DFT results

Q: What does PET-OMAD-S (machine-learned potential) give for Li3WO3F3 (R3)?
A: The bulk modulus B is 62 GPa.

Task: estimate the PET-OMat-S (machine-learned potential) result for the tantalum titanium hafnium silicide TaTiHf4Si4 (P4/m, No. 83).
Answer: bulk modulus B 158 GPa

Task: estimate the PET-MAD-S 1.6 (machine-learned potential) result for SrBa3AsSbBr2 (Pm, No. 6).
Answer: bulk modulus B 24 GPa

Task: estimate the DFT-PBEsol result for the potassium indium bismuth iodide K2InBiI6 (R-3, No. 148).
Answer: bulk modulus B 13 GPa